First-principles data

* Ag1 As2 O6 in C2/m, monoclinic: r²SCAN shortest As–O bond length 1.82 Å, shortest Ag–O bond length 2.13 Å
* Ag1 Br8 Li2 Pu1 in P-1, triclinic: r2SCAN+U shortest Li–Br bond length 2.59 Å, shortest Ag–Br bond length 2.62 Å, shortest Pu–Br bond length 2.75 Å
* N6 Pu1 Sm2 Sr3 in C2/m, monoclinic: r²SCAN shortest Pu–N bond length 2.18 Å, shortest Sm–N bond length 2.49 Å, shortest Sr–N bond length 2.64 Å
* F12 Na3 Pd5 in C2/m, monoclinic: r²SCAN shortest Pd–F bond length 1.97 Å, shortest Na–F bond length 2.25 Å
* ye'elimite (Ca4Al6O12(SO4)) in I-43m, cubic: r²SCAN shortest S–O bond length 1.48 Å, shortest Al–O bond length 1.74 Å, shortest Ca–O bond length 2.32 Å
* CePr5N6 in C2/m: r²SCAN shortest Ce–N bond length 2.48 Å, shortest Pr–N bond length 2.57 Å
* Au1 Br1 Se1 in Pnma, orthorhombic: r2SCAN+rVV10 shortest Au–Se bond length 2.47 Å, shortest Au–Br bond length 2.49 Å
* Sc8ZnGa2 in C2/m: r²SCAN shortest Sc–Zn bond length 2.75 Å, shortest Sc–Ga bond length 2.78 Å
* Au1 Pd3 Si4 Y2 in P-4m2, tetragonal: r²SCAN shortest Pd–Si bond length 2.38 Å, shortest Au–Si bond length 2.51 Å, shortest Y–Si bond length 3.16 Å
* Hf3MnCo8 in R3m: r²SCAN distance between nearest cobalt atoms 2.40 Å, shortest Hf–Co bond length 2.74 Å, shortest Mn–Co bond length 2.79 Å
* Sc4RhZn2In in R-3m: r²SCAN shortest Sc–Rh bond length 2.69 Å, shortest Sc–Zn bond length 2.83 Å, shortest Sc–In bond length 2.99 Å
* Ba1 In1 Sn2 in Pnma, orthorhombic: r²SCAN distance between nearest tin atoms 2.91 Å, shortest In–Sn bond length 2.98 Å, shortest Ba–In bond length 3.52 Å
* Cu1 Hf1 Sn1 Zn1 in Pmmm, orthorhombic: r²SCAN shortest Cu–Sn bond length 2.88 Å, shortest Hf–Zn bond length 2.88 Å
* Ge1 Ru2 Si1 in Fm-3m, cubic: r²SCAN shortest Ru–Ge bond length 2.57 Å, shortest Ru–Si bond length 2.57 Å
* Ba1 O6 Pd1 Se1 in P312, trigonal: r²SCAN shortest Se–O bond length 1.81 Å, shortest Pd–O bond length 2.00 Å, shortest Ba–O bond length 2.66 Å
* Ga1 Ge1 Mn2 Rh4 in R-3m, rhombohedral: r²SCAN shortest Rh–Ge bond length 2.58 Å, shortest Mn–Rh bond length 2.59 Å, shortest Rh–Ga bond length 2.62 Å
* Fe1 Ga1 Ni1 V1 in F-43m, cubic: r²SCAN shortest Fe–Ga bond length 2.50 Å, shortest V–Fe bond length 2.50 Å, shortest V–Ni bond length 2.50 Å
* As2 Ca1 Cu6 in P4/mmm, tetragonal: r²SCAN shortest Cu–As bond length 2.40 Å, distance between nearest copper atoms 2.49 Å, shortest Ca–As bond length 3.18 Å
* F6 Fr2 Na1 Sb1 in Fm-3m, cubic: r²SCAN shortest Sb–F bond length 2.22 Å, shortest Na–F bond length 2.38 Å, shortest Fr–F bond length 3.25 Å
* Bi2 Ir1 Sc4 in I4/mcm, tetragonal: r²SCAN shortest Sc–Ir bond length 2.74 Å, shortest Sc–Bi bond length 3.04 Å
* Ni1 Zn11 Zr1 in C2/m, monoclinic: r²SCAN shortest Ni–Zn bond length 2.47 Å, distance between nearest zinc atoms 2.49 Å, shortest Zr–Zn bond length 3.00 Å
* Mo4 Ti1 V1 in P4/mmm, tetragonal: r²SCAN distance between nearest molybdenum atoms 2.67 Å, shortest V–Mo bond length 2.69 Å, shortest Ti–Mo bond length 2.75 Å
* Ac1 La1 O4 in Cm, monoclinic: r²SCAN distance between nearest oxygen atoms 1.49 Å, shortest La–O bond length 2.42 Å, shortest Ac–O bond length 2.47 Å
* Cr1 O8 P2 Ti1 in P1, triclinic: r2SCAN+U shortest P–O bond length 1.50 Å, shortest Ti–O bond length 1.86 Å, shortest Cr–O bond length 1.94 Å
* Ga6 Mn5 in C2/m, monoclinic: r²SCAN shortest Mn–Ga bond length 2.61 Å
* PbPt(PO4)2 in C2/m: r²SCAN shortest P–O bond length 1.51 Å, shortest Pt–O bond length 1.98 Å, shortest Pb–O bond length 2.61 Å
* YCo3Ni2 in P6/mmm: r²SCAN distance between nearest cobalt atoms 2.43 Å, shortest Co–Ni bond length 2.44 Å, shortest Y–Ni bond length 2.81 Å
* GaVO3 in Pnma: r2SCAN+U shortest Ga–O bond length 1.87 Å, shortest V–O bond length 1.94 Å
* Na2Cu(SO4)2·2H2O in P21/c, monoclinic: r2SCAN+U shortest H–O bond length 0.99 Å, shortest S–O bond length 1.47 Å, shortest Cu–O bond length 1.94 Å, shortest Na–O bond length 2.38 Å
* Ca3PtIn3Sn2 in P-62m: r²SCAN shortest Pt–In bond length 2.88 Å, shortest In–Sn bond length 2.98 Å, shortest Ca–Pt bond length 3.06 Å
* Ga4 Y1 Zr2 in I4/mmm, tetragonal: r²SCAN distance between nearest gallium atoms 2.63 Å, shortest Zr–Ga bond length 2.89 Å, shortest Y–Ga bond length 2.98 Å
* Er2CuGe6 in Amm2: r²SCAN shortest Cu–Ge bond length 2.30 Å, distance between nearest germanium atoms 2.46 Å, shortest Er–Ge bond length 2.95 Å